Simulation summary

Formula  Symmetry  Functional  G$_{Hill}$ [GPa]  VRH Young's modulus [GPa]  Elastic stiffness coefficient c$_{11}$ [GPa]  Elastic stiffness coefficient c$_{12}$ [GPa]  Elastic stiffness coefficient c$_{44}$ [GPa]
vacancy-ordered double perovskite cesium hexachlorostannate  Fm$\bar{3}$m  AM05  4.87  12.30  13.92  5.93  5.57